Simulation summary

We ran r2SCAN on r2SCAN+rVV10 geometries on an N atom (in C6H18N3Ti; bonded to 2 C and Ti; one of 3 alike) of the adsorbed product of the step O-H* + Ti(NMe2)4 → O-Ti(NMe2)3* + HNMe2 on AlN(10-10) with coadsorbed OH and H, one on each first-layer Al and N atom, respectively (coverage 1.08 per nm²) (remark: the surface is metastable, as it has a lower form; the product may have lower forms) and found that its Bader charge of N (ground state) is -1.28 e, its Bader charge of N (with the core hole, counting its charge) is -1.19 e, its adsorbate's gain of Bader electrons with the core hole (which overstates the charge transfer) is 0.15 and its range of the initial-state N 1s shifts over the like atoms (highest less lowest) is 0.19 eV.